Computed values

Compound, Space group, System, Theory, Result
tetragonal LaZnGa3, "I4mm, #107", "Ga-site Li (5-fold site), 1 out of 15", DFT-r2SCAN, average DOS within approximately ±0.4 eV of the Fermi level 0.284 states/eV per atom
2H-Ag, -, "Nb on a lattice site, 4.17% Nb-doped", DFT (LDA), average DOS within approximately ±0.4 eV of the Fermi level 0.385 states/eV per atom
hexagonal MgAg6Bi, "P-6m2, #187", "neutral Bi-on-Ag antisite (site 2 of 2), 24 atoms per supercell", DFT-r2SCAN, average DOS within approximately ±0.4 eV of the Fermi level 0.292 states/eV per atom
hexagonal Sc5Si3, "P63/mcm, #193", "Sc-site Gd (8-fold site), 1 out of 20", DFT-r2SCAN, average DOS within approximately ±0.4 eV of the Fermi level 0.589 states/eV per atom; degree of spin polarisation around EF 4.48 %; total spin magnetic moment of the cell 8.288 μB; largest on-site spin moment 6.942 μB
tetragonal MgPt6Sn, "P4/mmm, #123", "neutral Pt-on-Sn antisite, 32 atoms per supercell", DFT-r2SCAN, average DOS within approximately ±0.4 eV of the Fermi level 0.771 states/eV per atom
orthorhombic Sr2Rh4InAs3, "C222, #21", -, DFT-HSE06, average DOS within approximately ±0.4 eV of the Fermi level 0.407 states/eV per atom
orthorhombic MgLa2Ir4Si3, "C222, #21", -, DFT-r2SCAN, average DOS within approximately ±0.4 eV of the Fermi level 0.504 states/eV per atom
Hf9TiIn2, P4/mmm, "neutral Ti-on-In antisite, 24-atom cell", DFT-r2SCAN, average DOS within approximately ±0.4 eV of the Fermi level 1.107 states/eV per atom
Hf2IrNi3Si4, P-4m2, -, optB88-vdW, average DOS within approximately ±0.4 eV of the Fermi level 0.352 states/eV per atom
monoclinic Sc5ZrRh6, "C2/m, #12", "Rh-site Ag (next to 6 Sc and 2 Zr), 1 out of 18", DFT-r2SCAN, average DOS within approximately ±0.4 eV of the Fermi level 0.523 states/eV per atom
monoclinic As3Se2, "C2/m, #12", -, vdW-DF-C09, average DOS within approximately ±0.4 eV of the Fermi level 0.399 states/eV per atom
orthorhombic NiAg11Sn4, "Pmm2, #25", "Ag-site Au (site 1 of 7), 1 out of 22", OFR2, average DOS within approximately ±0.4 eV of the Fermi level 0.333 states/eV per atom
monoclinic Hf3TiSe6Te2, "P2/m, #10", -, rVV10, average DOS within approximately ±0.4 eV of the Fermi level 0.326 states/eV per atom
tetragonal Hf4PdGa, "P4/mcc, #124", "Pd-site Ni, 1 out of 4", DFT-PBEsol, average DOS within approximately ±0.4 eV of the Fermi level 1.066 states/eV per atom
tetragonal Sc3AuIn2, "P4/mmm, #123", "In-site Ga, 1 out of 8", DFT-r2SCAN, average DOS within approximately ±0.4 eV of the Fermi level 0.733 states/eV per atom
orthorhombic Ba5Pt2In, "Fmmm, #69", "neutral In vacancy defect, 32 atoms per supercell", DFT-HSE06, average DOS within approximately ±0.4 eV of the Fermi level 0.666 states/eV per atom